Compound, Symmetry, System, Theory, Remark, Result
Ca2Pt2In, C2/c, "(100) surface, 9.7 Å film", r²SCAN+SOC, doubtful: it includes the strain energy of another functional's geometry, surface energy 1.11 J/m²
Ca3Co4Ga2, C2/m, "(110) surface, 7.6 Å film", DFT-HSE06, -, net magnetic moment 0.67 μB per atom
ZrTi2Co2Si3, Cmcm, -, DFT (LDA), -, density of states within about 0.4 eV of the Fermi level 0.789 states/eV per atom
FeMn₃Hf₂, "R-3m, No. 166", "Hf(Fe)⁰ center, 24-atom simulation cell", HSE12, "doubtful: the average over energy may be far from the value at the Fermi level itself, and can even change the other way", density of states within about 0.4 eV of the Fermi level 0.368 states/eV per atom
CoHf₂Si₂(010) surface, "C2/m, No. 12", 7.7 Å thick film, DFT-HSE06, -, calculated band gap 0.00 eV
GaInS₂(001) surface, "C2/c, No. 15", 11.9 Å thick film, DFT-PBEsol, -, ionization potential 4.81 eV
SrGe₂P₂, "R-3m, No. 166", "2D slab, 1-layer", r²SCAN+rVV10, -, ionization potential 4.89 eV
SnCd₂SiAs₄(100) surface, "I-4, No. 82", 9.0 Å thick film, DFT-r2SCAN, -, ionization potential 4.97 eV
Zr₃As₂(100) surface, "Pnma, No. 62", 10.5 Å thick film, DFT-PBEsol, -, calculated band gap 0.00 eV
SnCa₂Te₃, "Immm, No. 71", -, DFT (LDA), doubtful: it includes the strain energy of another functional's geometry, formation energy -1.19 eV per atom
ZrTiTa12W2, Fm-3, -, DFT-r2SCAN, -, volume 18.3 Å³ per atom
Sn₂VS₄Se₂, "C2/m, No. 12", "2D slab, 2-layer slab", BEEF-vdW, -, ionization potential 6.21 eV
IrAg2CuAl4, P3m1, -, DFT-HSE06, -, density of states within about 0.2 eV of the Fermi level 0.199 states/eV per atom
Zn₄Pt₂Sr, "P4₂/mnm, No. 136", -, AM05, -, density of states within about 0.4 eV of the Fermi level 0.292 states/eV per atom
VAl5, P6322, "(10-10) surface, 8.4 Å film", DFT-PBEsol, -, density of states within about 0.2 eV of the Fermi level 0.625 states/eV per atom; spin polarisation near the Fermi level -7.22 %; largest spin moment on one atom 1.955 μB
In₄RhLa₃, "Im-3m, No. 229", -, LDA (VWN), doubtful: it includes the strain energy of another functional's geometry, energy of mixing from RhIn and LaIn in the Pm-3m structure 320.8 meV/atom
Pt₃Co(110) surface, "Pmmm, No. 47", 4.4 Å thick film, DFT (LDA), -, net magnetic moment 0.73 μB per atom
Al₄BaO₇, "C2/c, No. 15", "Zn(Al) center (site 2 of 2), 1 in every 8 substituted", r²SCAN+D3(BJ)-ATM, -, substitution energy 6.66 eV
PdBaP(11-20) surface, "P-6m2, No. 187", 8.3 Å thick film, DFT-r2SCAN, -, density of states within about 0.2 eV of the Fermi level 0.607 states/eV per atom
ZnHg₂S₃, "C2, No. 5", "Cu(Hg) center, 1 in every 8 substituted", DFT-r2SCAN, -, net spin moment of the cell 1 μB; largest spin moment on one atom 0.374 μB
Pd₄Ca₄As₃P, "Fmm2, No. 42", -, DFT-r2SCAN, -, formation energy -1.08 eV per atom
AlFe₂CrB₄, "Pmmm, No. 47", "Zn(Al) center, 1 in every 4 substituted", DFT-HSE06, doubtful: it includes the strain energy of another functional's geometry, substitution energy 1.64 eV
BiKSeTe(11-20) surface, "R3m, No. 160", 10.9 Å thick film, r²SCAN+D4, -, electron affinity 3.18 eV
Ru₄NbTa₃, "I4/mmm, No. 139", -, DFT-r2SCAN, -, density of states within about 0.4 eV of the Fermi level 0.959 states/eV per atom